Simulation summary

[r2SCAN] boralsilite (Al16Si2B6O37): n(O 2p) per atom summed over filled states = 5.1, centre of gravity of the occupied O 2p states with respect to the top of the valence band = -3.65 eV
[r²SCAN+rVV10] OsICl6 (space group C2/m): n(Os 5d) per atom summed over filled states = 5.8, centre of gravity of the occupied Os 5d states with respect to the top of the valence band = -4.00 eV, n(I 5p) per atom summed over filled states = 4.7, centre of gravity of the occupied I 5p states with respect to the top of the valence band = -1.52 eV, n(Cl 3p) per atom summed over filled states = 5.3, centre of gravity of the occupied Cl 3p states with respect to the top of the valence band = -2.91 eV
[r2SCAN] MgZn2Se3 (space group Cc): n(Zn 3d) per atom summed over filled states = 10, centre of gravity of the occupied Zn 3d states with respect to the top of the valence band = -6.11 eV, n(Se 4p) per atom summed over filled states = 5.3, centre of gravity of the occupied Se 4p states with respect to the top of the valence band = -2.06 eV
[r2SCAN] ThAsS (space group P4/nmm): n(Th 6d) per atom summed over filled states = 2.4, n(Th 5f) per atom summed over filled states = 0.7, occupied Th 5f band center relative to the Fermi level = -2.75 eV, n(As 4s) per atom summed over filled states = 1.6, occupied As 4s band center relative to the Fermi level = -11.20 eV, n(As 4p) per atom summed over filled states = 3.3
[r2SCAN] Hf4AlC2P (space group P-6m2): n(Hf 5d) per atom summed over filled states = 2.9, n(Al 3p) per atom summed over filled states = 2.3, occupied Al 3p band center relative to the Fermi level = -2.11 eV, n(C 2p) per atom summed over filled states = 3.3, occupied C 2p band center relative to the Fermi level = -3.34 eV, n(P 3p) per atom summed over filled states = 3.8
[r²SCAN+rVV10] RbKTl2I8 (space group I-4): n(Tl 6p) per atom summed over filled states = 1.5, n(I 5p) per atom summed over filled states = 5.3, centre of gravity of the occupied I 5p states with respect to the top of the valence band = -1.17 eV
[r2SCAN] CsCdScF6 (space group Imma): n(Cs 5p) per atom summed over filled states = 6.0, centre of gravity of the occupied Cs 5p states with respect to the top of the valence band = -5.50 eV, n(Cd 4d) per atom summed over filled states = 9.9, centre of gravity of the occupied Cd 4d states with respect to the top of the valence band = -4.79 eV, n(Sc 3d) per atom summed over filled states = 1.0, centre of gravity of the occupied Sc 3d states with respect to the top of the valence band = -3.02 eV
[r²SCAN+U] CoTi2O2(PO4)2 (space group P21/c): n(O 2p) per atom summed over filled states = 5.0, centre of gravity of the occupied O 2p states with respect to the top of the valence band = -3.37 eV
[r²SCAN+rVV10] InHf4Te8 (space group R-3m): n(In 5s) per atom summed over filled states = 1.7, occupied In 5s band center relative to the Fermi level = -4.21 eV, n(In 5p) per atom summed over filled states = 1.3, n(Hf 5d) per atom summed over filled states = 2.9, n(Te 5s) per atom summed over filled states = 1.7, occupied Te 5s band center relative to the Fermi level = -11.71 eV
[r2SCAN] Mo3Al2Ge4 (space group C2): n(Mo 4d) per atom summed over filled states = 5.6, occupied Mo 4d band center relative to the Fermi level = -2.36 eV, n(Al 3p) per atom summed over filled states = 2.0, occupied Al 3p band center relative to the Fermi level = -4.32 eV, n(Ge 4s) per atom summed over filled states = 1.3, occupied Ge 4s band center relative to the Fermi level = -8.95 eV
[r²SCAN+U] Cs2BaNpO5 (space group Immm): n(Cs 5p) per atom summed over filled states = 5.9, centre of gravity of the occupied Cs 5p states with respect to the top of the valence band = -7.75 eV, n(Ba 5p) per atom summed over filled states = 5.9, centre of gravity of the occupied Ba 5p states with respect to the top of the valence band = -11.66 eV, n(Np 6d) per atom summed over filled states = 1.8, centre of gravity of the occupied Np 6d states with respect to the top of the valence band = -2.97 eV
[r²SCAN+rVV10] Cd(NH3)2S (space group C2/c): n(S 3p) per atom summed over filled states = 5.2, centre of gravity of the occupied S 3p states with respect to the top of the valence band = -1.16 eV